Relaxed structures from a DFT study of O on C's site at the Si core of the basal 90° Shockley partial in SiC (P63mc)

They can include metastable forms and reference structures, such as a clean host or a free molecule. Learned potentials proposed many of the starting structures, and made any amorphous part.

The defect in the dipole's cell (C447OSi448, charge +2), relaxed in r2SCAN:
896
Lattice="19.5304 -20.1947 -1.4829 17.7455 20.1947 1.5496 0 0 12.3107" pbc="T T T"
C 7.012 -2.978 -0.085
Si 5.334 -2.252 -0.104
C 19.1 -17.97 -0.034
Si 20.901 -17.345 -0.035
C 20.981 -15.451 -0.011
C 15.685 -15.427 -0.012
Si 17.462 -14.801 -0.008
Si 22.775 -14.829 -0.005
C 17.497 -12.908 0.013
C 22.813 -12.921 0.021
Si 15.735 -12.276 0.015
Si 21.04 -12.288 0.02
Si 26.388 -12.321 0.044
C 10.428 -10.414 0.025
C 15.735 -10.397 0.033
C 21.052 -10.39 0.039
C 26.399 -10.399 0.05
Si 13.963 -9.778 0.034
Si 19.271 -9.761 0.04
Si 24.619 -9.756 0.047
C 8.648 -7.949 0.005
C 29.976 -7.832 0.05
Si 10.421 -7.354 0.038
C 31.816 -5.321 0.025
Si 6.936 -4.85 -0.033
Si 28.222 -4.65 0.036
C 33.735 -2.813 -0.007
C 28.213 -2.646 0.007
Si 31.973 -2.154 -0.021
C 13.942 -7.9 0.051
C 19.252 -7.862 0.059
C 24.617 -7.831 0.061
Si 15.696 -7.258 0.06
Si 21.021 -7.233 0.063
Si 26.402 -7.204 0.062
C 10.413 -5.507 0.062
C 15.647 -5.375 0.084
C 20.972 -5.337 0.084
C 26.392 -5.252 0.073
Si 12.139 -4.818 0.084
Si 17.392 -4.727 0.088
Si 22.735 -4.697 0.088
C 12.085 -2.933 0.132
C 17.28 -2.834 0.112
C 22.625 -2.797 0.116
Si 26.341 -2.478 0.092
Si 15.48 -2.218 0.123
Si 20.784 -2.184 0.113
C 20.575 -0.299 0.132
Si 18.759 0.328 0.125
Si 10.321 -2.407 0.156
C 15.256 -0.333 0.15
O 25.628 0.011 0.226
Si 13.425 0.279 0.197
Si 23.925 0.46 0.167
C 9.897 -0.573 0.451
C 8.31 -0.557 1.1
C 29.642 -0.215 1.346
C 4.437 -2.874 1.447
Si 7.891 -2.39 1.441
C 2.93 -0.317 1.411
Si 4.759 0.293 1.364
Si 31.433 0.381 1.441
C 4.936 2.184 1.429
Si 6.777 2.766 1.437
Si 18.247 -17.332 1.508
C 23.655 -15.471 1.53
C 18.326 -15.441 1.528
Si 14.834 -14.775 1.531
Si 20.11 -14.812 1.532
Si 7.767 -7.347 1.538
C 7.78 -5.493 1.521
C 31.009 -2.771 1.535
Si 2.714 -2.212 1.45
Si 34.674 -2.187 1.526
Si 29.24 -2.071 1.53
C 34.876 -0.292 1.49
Si 36.685 0.334 1.501
C 31.582 2.269 1.507
Si 33.362 2.882 1.516
Si 28.17 3.038 1.532
C 6.819 4.676 1.493
C 28.174 4.872 1.547
Si 29.948 5.455 1.544
C 12.208 9.775 1.549
Si 10.433 10.428 1.542
Si 15.777 10.407 1.55
C 15.801 12.309 1.529
C 21.1 12.286 1.533
Si 17.586 12.932 1.527
Si 22.872 12.891 1.535
Si 12.248 12.966 1.526
C 17.645 14.825 1.505
C 22.909 14.766 1.511
Si 14.107 15.482 1.503
Si 19.437 15.453 1.5
C 19.554 17.35 1.469
Si 17.813 17.996 1.47
C 14.854 -12.895 1.551
C 20.149 -12.912 1.554
C 25.487 -12.946 1.576
Si 13.091 -12.269 1.553
Si 18.382 -12.283 1.556
Si 23.711 -12.299 1.566
C 13.087 -10.405 1.569
C 18.388 -10.393 1.575
C 23.725 -10.389 1.582
Si 11.313 -9.803 1.567
Si 16.613 -9.765 1.576
Si 21.942 -9.757 1.582
Si 27.293 -9.759 1.593
C 11.303 -7.944 1.577
C 16.59 -7.875 1.596
C 21.931 -7.848 1.599
C 27.299 -7.822 1.599
Si 13.054 -7.296 1.592
Si 18.352 -7.243 1.601
Si 23.707 -7.218 1.605
Si 29.089 -7.194 1.592
C 13.021 -5.424 1.619
C 18.298 -5.354 1.623
C 23.67 -5.305 1.622
C 29.106 -5.253 1.584
Si 9.543 -4.916 1.602
Si 14.752 -4.752 1.628
Si 20.053 -4.714 1.628
Si 25.445 -4.68 1.638
Si 30.943 -4.674 1.566
C 19.938 -2.818 1.65
C 25.382 -2.72 1.64
Si 23.485 -2.149 1.644
C 10.509 2.085 1.648
C 15.936 2.203 1.648
C 21.243 2.237 1.642
C 26.419 2.403 1.634
Si 12.302 2.768 1.646
Si 17.694 2.841 1.638
C 12.236 4.671 1.603
C 17.612 4.728 1.61
C 22.914 4.777 1.611
Si 8.626 5.283 1.56
Si 14.018 5.331 1.602
Si 19.373 5.372 1.606
Si 24.656 5.445 1.597
C 8.635 7.217 1.554
C 13.991 7.239 1.578
C 19.338 7.262 1.582
C 24.641 7.306 1.578
C 29.951 7.319 1.561
Si 12.204 7.86 1.568
Si 17.556 7.882 1.578
Si 22.865 7.903 1.579
Si 28.179 7.927 1.565
C 17.55 9.773 1.556
C 22.856 9.771 1.562
Si 21.087 10.402 1.556
Si 26.397 10.385 1.566
C 9.559 -3.086 1.666
C 14.653 -2.859 1.66
Si 12.867 -2.26 1.68
Si 18.122 -2.2 1.652
C 17.922 -0.315 1.667
C 23.242 -0.266 1.694
Si 16.102 0.311 1.681
Si 21.403 0.351 1.674
Si 22.964 2.908 1.651
C 12.578 -0.377 1.763
Si 10.704 0.185 1.892
Si 26.686 0.627 1.946
Si 7.492 0.207 2.747
Si 28.899 0.548 2.85
C 5.619 -0.359 2.875
C 19.101 -17.97 3.045
Si 20.901 -17.345 3.043
Si 6.936 -4.85 3.045
C 7.012 -2.978 2.993
Si 5.334 -2.252 2.974
C 32.246 -0.268 2.991
Si 2.073 0.322 2.959
Si 34.046 0.349 3.029
C 7.684 2.105 2.967
C 2.238 2.213 2.982
Si 4.055 2.825 2.976
Si 5.929 5.33 3.033
C 14.978 14.84 3.045
C 20.29 14.809 3.044
Si 22.072 15.425 3.041
Si 16.783 15.465 3.04
C 16.895 17.363 3.014
C 20.981 -15.451 3.067
C 15.686 -15.425 3.066
Si 17.463 -14.8 3.07
Si 22.775 -14.828 3.073
C 17.498 -12.908 3.091
C 22.813 -12.921 3.099
Si 15.736 -12.275 3.093
Si 21.041 -12.287 3.098
Si 26.388 -12.32 3.122
C 10.428 -10.414 3.103
C 15.735 -10.396 3.111
C 21.052 -10.389 3.116
C 26.399 -10.398 3.128
Si 13.963 -9.777 3.112
Si 19.272 -9.76 3.118
Si 24.619 -9.754 3.125
C 8.648 -7.949 3.083
C 13.942 -7.9 3.129
C 19.253 -7.861 3.137
C 24.618 -7.83 3.139
C 29.977 -7.832 3.131
Si 10.421 -7.354 3.116
Si 15.696 -7.258 3.138
Si 21.023 -7.231 3.142
Si 26.401 -7.191 3.142
C 10.413 -5.507 3.139
C 31.819 -5.323 3.107
Si 28.19 -4.591 3.118
C 33.741 -2.815 3.073
C 28.182 -2.605 3.082
Si 31.982 -2.156 3.063
C 34.203 2.238 3.052
C 29.003 2.394 3.052
Si 9.543 2.691 3.138
Si 30.775 2.946 3.054
C 9.527 4.625 3.117
C 14.934 4.71 3.147
C 20.273 4.742 3.15
C 25.542 4.839 3.136
C 30.808 4.814 3.077
Si 11.319 5.294 3.132
Si 16.705 5.356 3.144
Si 22.022 5.396 3.148
Si 27.298 5.476 3.097
C 11.31 7.218 3.109
C 16.67 7.253 3.12
C 21.994 7.275 3.122
C 27.293 7.33 3.102
Si 9.53 7.859 3.094
Si 14.883 7.872 3.114
Si 20.216 7.89 3.118
Si 25.518 7.921 3.114
C 9.538 9.785 3.082
C 14.882 9.772 3.092
C 20.207 9.771 3.098
C 25.51 9.777 3.106
Si 13.107 10.412 3.086
Si 18.437 10.406 3.091
Si 23.737 10.392 3.099
C 13.128 12.326 3.069
C 18.458 12.301 3.069
C 23.74 12.262 3.079
Si 14.924 12.942 3.065
Si 20.235 12.921 3.068
C 15.647 -5.374 3.162
C 20.974 -5.334 3.161
C 26.389 -5.256 3.155
Si 12.14 -4.818 3.162
Si 17.392 -4.727 3.166
Si 22.739 -4.691 3.169
C 12.085 -2.934 3.209
C 17.28 -2.834 3.19
C 22.64 -2.789 3.185
Si 10.321 -2.407 3.233
Si 15.48 -2.218 3.201
Si 20.795 -2.185 3.188
Si 26.259 -2.077 3.201
C 15.256 -0.333 3.228
C 20.586 -0.301 3.208
Si 18.766 0.327 3.202
C 13.244 2.17 3.198
C 18.603 2.217 3.18
C 23.858 2.271 3.184
Si 15.016 2.819 3.182
Si 20.346 2.86 3.18
Si 25.552 2.991 3.186
C 25.837 -0.218 3.319
Si 13.425 0.279 3.275
Si 24.037 0.39 3.26
C 9.897 -0.573 3.529
C 8.31 -0.557 4.177
C 29.639 -0.201 4.409
Si 4.759 0.293 4.442
C 4.437 -2.874 4.525
Si 7.891 -2.39 4.519
Si 2.714 -2.212 4.528
C 2.929 -0.317 4.49
Si 31.433 0.385 4.519
C 4.936 2.184 4.506
Si 6.777 2.766 4.515
C 19.554 17.35 4.547
Si 17.813 17.996 4.548
C 18.004 19.892 4.522
Si 18.246 -17.332 4.586
C 23.655 -15.471 4.608
C 18.325 -15.441 4.606
Si 14.833 -14.775 4.608
Si 20.109 -14.812 4.61
C 14.855 -12.895 4.628
C 20.15 -12.912 4.632
Si 13.091 -12.269 4.631
Si 18.382 -12.282 4.633
Si 23.711 -12.298 4.644
C 13.087 -10.405 4.647
Si 11.313 -9.804 4.645
Si 7.767 -7.347 4.616
C 7.78 -5.493 4.598
Si 30.934 -4.668 4.642
C 31.005 -2.765 4.611
Si 34.676 -2.187 4.606
Si 29.226 -2.06 4.59
C 34.88 -0.292 4.573
Si 36.686 0.334 4.581
C 31.585 2.272 4.584
Si 33.364 2.884 4.594
Si 28.163 3.03 4.615
C 6.818 4.676 4.571
C 28.176 4.871 4.623
Si 8.625 5.284 4.638
Si 29.948 5.455 4.621
C 8.635 7.218 4.632
C 29.952 7.32 4.639
Si 12.204 7.86 4.646
Si 28.179 7.927 4.643
C 12.208 9.775 4.627
C 17.55 9.772 4.634
C 22.856 9.771 4.64
Si 10.432 10.428 4.621
Si 15.777 10.407 4.628
Si 21.088 10.402 4.633
Si 26.397 10.385 4.644
C 15.801 12.309 4.607
C 21.1 12.286 4.611
Si 17.586 12.932 4.605
Si 22.872 12.891 4.612
Si 12.248 12.966 4.607
C 17.645 14.825 4.583
C 22.909 14.766 4.588
Si 14.108 15.48 4.582
Si 19.437 15.453 4.578
C 25.487 -12.946 4.653
C 18.388 -10.393 4.652
C 23.725 -10.389 4.659
Si 16.613 -9.764 4.654
Si 21.942 -9.756 4.659
Si 27.292 -9.755 4.67
C 11.303 -7.944 4.655
C 16.59 -7.874 4.673
C 21.93 -7.848 4.677
C 27.298 -7.82 4.676
Si 13.054 -7.297 4.67
Si 18.352 -7.243 4.679
Si 23.707 -7.212 4.682
Si 29.084 -7.181 4.667
C 13.021 -5.424 4.697
C 18.299 -5.353 4.7
C 23.67 -5.305 4.699
C 29.097 -5.24 4.654
Si 9.543 -4.916 4.679
Si 14.753 -4.752 4.705
Si 20.055 -4.713 4.705
Si 25.448 -4.647 4.705
C 9.558 -3.086 4.744
C 14.654 -2.859 4.737
C 19.943 -2.818 4.725
C 25.364 -2.738 4.725
Si 18.126 -2.2 4.728
Si 23.494 -2.152 4.735
C 17.925 -0.315 4.743
C 10.509 2.085 4.725
C 15.937 2.202 4.726
C 21.246 2.233 4.72
C 26.424 2.394 4.714
Si 12.302 2.768 4.724
Si 17.695 2.841 4.716
Si 22.976 2.888 4.724
C 12.236 4.671 4.681
C 17.613 4.728 4.687
C 22.918 4.766 4.687
Si 14.018 5.331 4.68
Si 19.373 5.371 4.684
Si 24.657 5.441 4.677
C 13.991 7.239 4.655
C 19.338 7.261 4.66
C 24.641 7.305 4.656
Si 17.556 7.882 4.655
Si 22.866 7.903 4.658
Si 12.867 -2.26 4.758
C 12.578 -0.378 4.84
C 23.229 -0.273 4.783
Si 16.104 0.31 4.757
Si 21.417 0.346 4.754
Si 10.704 0.185 4.969
Si 26.638 0.559 4.954
Si 7.492 0.207 5.824
Si 28.842 0.552 5.898
C 5.619 -0.359 5.952
Si 2.073 0.322 6.038
C 7.684 2.105 6.044
C 19.098 -17.97 6.123
Si 20.9 -17.345 6.121
C 20.981 -15.451 6.145
C 15.685 -15.426 6.143
Si 17.462 -14.801 6.148
Si 6.936 -4.85 6.122
C 7.012 -2.978 6.071
C 33.738 -2.814 6.15
Si 5.334 -2.252 6.051
Si 31.976 -2.154 6.137
C 32.239 -0.266 6.071
Si 34.041 0.35 6.108
C 2.238 2.213 6.06
C 34.203 2.239 6.131
C 29.004 2.394 6.128
Si 4.055 2.825 6.054
Si 30.768 2.947 6.129
Si 5.929 5.33 6.111
C 13.129 12.326 6.147
C 18.458 12.301 6.147
Si 14.924 12.942 6.143
Si 20.235 12.921 6.146
C 14.979 14.839 6.124
C 20.29 14.809 6.122
Si 22.071 15.425 6.118
Si 16.783 15.465 6.119
C 16.897 17.363 6.093
Si 22.775 -14.828 6.151
C 17.497 -12.908 6.169
C 22.813 -12.921 6.176
Si 15.735 -12.275 6.171
Si 21.04 -12.288 6.175
Si 26.388 -12.32 6.199
C 10.428 -10.415 6.181
C 15.735 -10.397 6.189
C 21.052 -10.39 6.194
C 26.399 -10.398 6.205
Si 13.963 -9.778 6.19
Si 19.272 -9.76 6.195
Si 24.619 -9.752 6.202
C 8.648 -7.95 6.161
C 13.942 -7.9 6.207
C 19.252 -7.862 6.214
C 24.617 -7.83 6.216
C 29.975 -7.829 6.205
Si 10.421 -7.354 6.193
Si 15.697 -7.258 6.215
Si 21.022 -7.232 6.219
Si 26.4 -7.185 6.217
C 10.413 -5.507 6.217
C 15.647 -5.375 6.239
C 20.972 -5.336 6.239
C 26.387 -5.256 6.229
C 31.815 -5.321 6.183
Si 12.139 -4.818 6.239
Si 17.393 -4.727 6.243
Si 22.738 -4.693 6.244
Si 28.184 -4.584 6.19
C 28.174 -2.604 6.156
Si 9.543 2.691 6.216
C 9.527 4.625 6.195
C 14.934 4.71 6.225
C 20.273 4.741 6.227
C 25.543 4.834 6.215
C 30.809 4.815 6.153
Si 11.319 5.294 6.21
Si 16.705 5.355 6.221
Si 22.024 5.39 6.222
Si 27.298 5.473 6.173
C 11.31 7.219 6.187
C 16.67 7.253 6.197
C 21.994 7.272 6.199
C 27.293 7.328 6.18
Si 9.53 7.86 6.171
Si 14.883 7.872 6.191
Si 20.217 7.889 6.196
Si 25.518 7.919 6.192
C 9.537 9.786 6.16
C 14.883 9.772 6.17
C 20.207 9.77 6.175
C 25.51 9.776 6.184
Si 13.107 10.412 6.164
Si 18.438 10.406 6.169
Si 23.737 10.392 6.176
C 23.74 12.262 6.157
C 12.085 -2.934 6.287
C 17.282 -2.834 6.266
C 22.63 -2.795 6.27
Si 10.321 -2.407 6.311
Si 15.481 -2.218 6.278
Si 20.795 -2.185 6.268
Si 26.237 -2.079 6.276
C 15.257 -0.334 6.305
C 20.582 -0.301 6.287
Si 18.767 0.326 6.28
Si 24.046 0.378 6.34
C 13.244 2.17 6.276
C 18.603 2.217 6.258
C 23.863 2.264 6.264
Si 15.015 2.819 6.26
Si 20.349 2.858 6.254
Si 25.561 2.979 6.255
C 25.844 -0.222 6.446
Si 13.426 0.279 6.352
C 9.897 -0.573 6.607
C 8.31 -0.557 7.255
C 29.614 -0.198 7.473
Si 4.759 0.293 7.52
C 4.437 -2.874 7.602
Si 7.891 -2.39 7.596
Si 2.714 -2.212 7.606
C 2.93 -0.317 7.567
Si 31.41 0.388 7.59
C 4.936 2.184 7.584
Si 6.777 2.766 7.593
C 6.818 4.676 7.648
C 19.554 17.351 7.625
Si 17.813 17.996 7.627
C 18.003 19.892 7.603
Si 18.242 -17.333 7.665
C 23.655 -15.471 7.686
C 18.324 -15.442 7.684
Si 14.831 -14.776 7.686
Si 20.108 -14.813 7.687
C 14.854 -12.895 7.706
C 20.149 -12.913 7.71
C 25.487 -12.946 7.731
Si 13.09 -12.271 7.708
Si 18.382 -12.283 7.711
Si 23.711 -12.299 7.721
C 13.087 -10.407 7.725
C 18.388 -10.394 7.73
C 23.725 -10.39 7.736
Si 11.313 -9.804 7.722
Si 16.613 -9.765 7.732
Si 21.942 -9.757 7.737
Si 27.293 -9.756 7.746
C 11.303 -7.944 7.732
Si 7.767 -7.347 7.693
Si 13.054 -7.297 7.748
Si 29.084 -7.182 7.741
C 7.78 -5.493 7.676
C 29.096 -5.241 7.729
Si 30.931 -4.666 7.717
C 30.999 -2.763 7.687
Si 34.672 -2.186 7.683
Si 29.217 -2.058 7.653
C 34.87 -0.292 7.655
Si 36.681 0.334 7.661
C 31.581 2.273 7.66
Si 33.36 2.883 7.671
Si 28.162 3.027 7.686
C 28.175 4.869 7.7
Si 8.625 5.284 7.715
Si 29.947 5.454 7.697
C 8.635 7.217 7.709
C 13.991 7.239 7.733
C 19.338 7.261 7.737
C 24.642 7.303 7.735
C 29.952 7.319 7.716
Si 12.204 7.86 7.724
Si 17.556 7.882 7.733
Si 22.867 7.902 7.734
Si 28.179 7.925 7.72
C 12.207 9.776 7.705
C 17.55 9.772 7.712
C 22.856 9.77 7.717
Si 10.432 10.431 7.697
Si 15.777 10.407 7.706
Si 21.088 10.401 7.711
Si 26.397 10.385 7.721
C 15.801 12.309 7.685
C 21.1 12.286 7.689
Si 17.586 12.932 7.682
Si 22.872 12.891 7.69
Si 12.246 12.968 7.683
C 17.646 14.825 7.661
C 22.909 14.766 7.666
Si 14.105 15.482 7.659
Si 19.437 15.454 7.656
C 16.589 -7.875 7.751
C 21.93 -7.849 7.755
C 27.298 -7.823 7.751
Si 18.352 -7.243 7.756
Si 23.706 -7.214 7.757
C 13.021 -5.424 7.774
C 18.298 -5.354 7.778
C 23.669 -5.308 7.777
Si 9.543 -4.916 7.757
Si 14.753 -4.752 7.783
Si 20.054 -4.714 7.782
Si 25.446 -4.652 7.774
C 9.559 -3.086 7.821
C 14.654 -2.859 7.814
C 19.941 -2.819 7.805
C 25.359 -2.745 7.814
Si 12.868 -2.26 7.835
Si 18.125 -2.2 7.807
Si 23.49 -2.155 7.814
C 17.922 -0.315 7.82
Si 16.103 0.31 7.834
Si 21.414 0.345 7.829
C 10.509 2.085 7.803
C 15.936 2.202 7.803
C 21.246 2.233 7.798
C 26.424 2.39 7.796
Si 12.302 2.768 7.801
Si 17.694 2.841 7.792
Si 22.977 2.887 7.794
C 12.236 4.671 7.758
C 17.612 4.728 7.764
C 22.918 4.765 7.765
Si 14.018 5.331 7.757
Si 19.373 5.371 7.76
Si 24.659 5.437 7.752
C 12.578 -0.378 7.918
C 23.225 -0.276 7.867
Si 10.704 0.185 8.046
Si 26.62 0.551 8.045
Si 7.493 0.207 8.902
C 5.62 -0.359 9.03
Si 28.819 0.554 8.963
C 7.012 -2.978 9.148
Si 5.334 -2.252 9.129
Si 2.073 0.321 9.115
C 7.684 2.105 9.122
C 2.238 2.213 9.137
Si 4.055 2.825 9.131
C 19.099 -17.97 9.2
Si 20.9 -17.346 9.198
C 20.981 -15.451 9.222
C 15.682 -15.427 9.221
Si 17.46 -14.802 9.226
Si 22.775 -14.829 9.228
C 17.496 -12.909 9.246
Si 15.735 -12.276 9.248
C 8.649 -7.95 9.238
Si 6.936 -4.85 9.2
C 33.732 -2.811 9.228
C 28.17 -2.612 9.234
Si 31.969 -2.153 9.211
C 32.206 -0.263 9.154
Si 34.025 0.35 9.189
C 34.196 2.238 9.209
C 29.002 2.392 9.203
Si 30.765 2.946 9.204
C 30.807 4.814 9.231
Si 5.929 5.33 9.188
Si 27.298 5.469 9.25
Si 9.53 7.859 9.248
C 9.537 9.785 9.236
C 14.882 9.772 9.248
Si 13.106 10.412 9.241
Si 18.437 10.406 9.247
C 13.128 12.327 9.224
C 18.458 12.301 9.225
C 23.74 12.262 9.234
Si 14.923 12.942 9.221
Si 20.235 12.921 9.223
C 14.977 14.84 9.201
C 20.29 14.809 9.2
Si 22.072 15.425 9.196
Si 16.782 15.465 9.196
C 16.894 17.364 9.171
C 22.813 -12.921 9.254
Si 21.04 -12.288 9.253
Si 26.388 -12.321 9.277
C 10.428 -10.415 9.258
C 15.735 -10.398 9.267
C 21.052 -10.391 9.271
C 26.399 -10.399 9.282
Si 13.963 -9.778 9.267
Si 19.272 -9.761 9.273
Si 24.619 -9.755 9.279
C 13.942 -7.9 9.285
C 19.252 -7.862 9.292
C 24.617 -7.833 9.293
C 29.976 -7.832 9.28
Si 10.421 -7.354 9.271
Si 15.696 -7.258 9.293
Si 21.022 -7.233 9.296
Si 26.401 -7.196 9.291
C 10.414 -5.507 9.294
C 15.647 -5.375 9.317
C 20.972 -5.336 9.317
C 26.388 -5.266 9.301
C 31.815 -5.319 9.259
Si 12.14 -4.818 9.317
Si 17.392 -4.727 9.321
Si 22.736 -4.695 9.319
Si 28.185 -4.593 9.261
C 17.28 -2.834 9.344
Si 20.791 -2.185 9.346
Si 26.245 -2.087 9.343
C 18.601 2.217 9.335
C 23.86 2.267 9.345
Si 9.543 2.691 9.294
Si 15.015 2.819 9.337
Si 20.345 2.86 9.328
Si 25.561 2.976 9.325
C 9.527 4.625 9.273
C 14.934 4.71 9.302
C 20.272 4.742 9.303
C 25.543 4.83 9.296
Si 11.319 5.294 9.287
Si 16.705 5.356 9.298
Si 22.021 5.395 9.295
C 11.31 7.218 9.265
C 16.67 7.253 9.275
C 21.993 7.274 9.275
C 27.293 7.325 9.258
Si 14.883 7.872 9.269
Si 20.215 7.89 9.272
Si 25.519 7.919 9.268
C 20.207 9.771 9.253
C 25.511 9.775 9.261
Si 23.737 10.391 9.253
C 12.085 -2.933 9.364
C 22.633 -2.794 9.355
Si 10.321 -2.407 9.389
Si 15.48 -2.218 9.355
C 15.256 -0.333 9.383
C 20.576 -0.302 9.362
Si 13.425 0.279 9.43
Si 18.761 0.327 9.356
Si 24.031 0.384 9.415
C 13.244 2.17 9.353
C 25.831 -0.232 9.562
C 9.897 -0.573 9.684
C 8.31 -0.558 10.333
C 2.93 -0.317 10.644
C 29.533 -0.186 10.582
Si 4.76 0.293 10.597
Si 18.244 -17.333 10.741
C 4.437 -2.874 10.68
Si 7.891 -2.39 10.674
Si 2.715 -2.213 10.683
Si 29.217 -2.063 10.719
C 34.874 -0.292 10.725
Si 36.683 0.334 10.735
Si 31.381 0.394 10.678
C 4.937 2.184 10.662
C 31.571 2.274 10.74
Si 6.777 2.766 10.67
Si 33.356 2.882 10.75
C 6.819 4.676 10.726
C 17.645 14.825 10.738
C 22.909 14.766 10.744
Si 14.105 15.483 10.735
Si 19.437 15.453 10.733
C 19.554 17.35 10.702
Si 17.813 17.996 10.704
C 18.004 19.892 10.679
C 23.655 -15.471 10.763
C 18.324 -15.442 10.761
Si 14.829 -14.779 10.764
Si 20.109 -14.813 10.765
C 14.852 -12.898 10.784
C 20.149 -12.913 10.787
C 25.487 -12.946 10.808
Si 13.09 -12.27 10.785
Si 18.382 -12.283 10.789
Si 23.711 -12.299 10.799
C 13.087 -10.407 10.801
C 18.388 -10.394 10.808
C 23.725 -10.39 10.815
Si 11.313 -9.804 10.799
Si 16.613 -9.765 10.809
Si 21.941 -9.759 10.814
Si 27.293 -9.759 10.824
C 11.303 -7.944 10.81
C 16.589 -7.875 10.829
C 21.929 -7.85 10.832
C 27.298 -7.823 10.83
Si 7.767 -7.347 10.771
Si 13.054 -7.297 10.825
Si 18.352 -7.243 10.834
Si 23.705 -7.222 10.834
Si 29.088 -7.194 10.817
C 7.78 -5.493 10.754
C 29.102 -5.252 10.8
Si 9.543 -4.916 10.835
Si 25.442 -4.694 10.833
Si 30.936 -4.668 10.793
C 30.994 -2.759 10.764
Si 34.672 -2.186 10.759
Si 28.169 3.013 10.765
C 12.236 4.671 10.836
C 17.612 4.728 10.842
C 22.913 4.776 10.839
C 28.171 4.856 10.781
Si 8.626 5.283 10.793
Si 14.018 5.331 10.835
Si 19.372 5.372 10.837
Si 24.656 5.444 10.826
Si 29.945 5.449 10.775
C 8.635 7.217 10.787
C 13.991 7.239 10.811
C 19.338 7.262 10.815
C 24.641 7.306 10.811
C 29.95 7.315 10.794
Si 12.204 7.86 10.801
Si 17.556 7.882 10.81
Si 22.865 7.903 10.811
Si 28.179 7.926 10.797
C 12.207 9.775 10.782
C 17.55 9.773 10.789
C 22.856 9.771 10.795
Si 10.432 10.429 10.773
Si 15.777 10.407 10.783
Si 21.087 10.402 10.788
Si 26.397 10.385 10.799
C 15.801 12.31 10.763
C 21.1 12.286 10.766
Si 17.586 12.933 10.76
Si 22.872 12.891 10.768
Si 12.247 12.968 10.76
C 13.021 -5.424 10.852
C 18.298 -5.354 10.856
C 23.666 -5.313 10.854
Si 14.752 -4.752 10.861
Si 20.053 -4.714 10.86
C 9.559 -3.086 10.899
C 14.654 -2.859 10.892
C 19.938 -2.819 10.882
C 25.366 -2.757 10.883
Si 12.867 -2.26 10.913
Si 18.122 -2.2 10.884
Si 23.477 -2.154 10.901
C 17.921 -0.315 10.898
C 23.215 -0.269 10.946
Si 16.102 0.311 10.912
Si 21.393 0.35 10.903
C 10.509 2.085 10.881
C 15.936 2.203 10.881
C 21.24 2.237 10.873
C 26.424 2.361 10.878
Si 12.302 2.768 10.879
Si 17.694 2.841 10.87
Si 22.963 2.908 10.861
C 12.578 -0.377 10.995
Si 10.704 0.185 11.124
Si 26.567 0.54 11.139
Si 7.492 0.207 11.98
C 5.619 -0.359 12.108
Si 28.795 0.526 12.144
C 32.225 -0.266 12.215
Si 2.074 0.321 12.192
C 7.684 2.105 12.2
C 2.238 2.213 12.215
Si 4.055 2.825 12.209
C 16.894 17.364 12.248
Si 34.035 0.349 12.257
C 34.199 2.238 12.284
C 28.99 2.374 12.293
Si 30.761 2.937 12.288
C 30.802 4.807 12.311
Si 5.929 5.329 12.266
Si 27.299 5.473 12.327
C 11.31 7.218 12.342
C 27.293 7.327 12.335
Si 9.531 7.859 12.326
Si 14.883 7.872 12.346
Si 25.518 7.921 12.346
C 9.538 9.785 12.314
C 14.882 9.772 12.325
C 20.206 9.771 12.331
C 25.511 9.776 12.339
Si 13.107 10.412 12.318
Si 18.437 10.406 12.324
Si 23.737 10.392 12.331
C 13.128 12.326 12.301
C 18.458 12.301 12.302
C 23.74 12.262 12.312
Si 14.923 12.942 12.298
Si 20.235 12.921 12.301
C 14.977 14.841 12.278
C 20.29 14.809 12.277
Si 22.072 15.425 12.274
Si 16.782 15.465 12.273
C 13.244 2.17 12.431
C 18.601 2.218 12.413
C 23.841 2.303 12.415
Si 9.543 2.691 12.371
Si 15.015 2.819 12.415
Si 20.344 2.862 12.409
Si 25.556 2.994 12.405
C 9.527 4.625 12.35
C 14.934 4.71 12.38
C 20.272 4.743 12.382
C 25.541 4.837 12.367
Si 11.319 5.294 12.365
Si 16.705 5.356 12.376
Si 22.02 5.396 12.376
C 16.67 7.253 12.352
C 21.993 7.275 12.354
Si 20.215 7.891 12.351
C 18.004 19.892 13.755
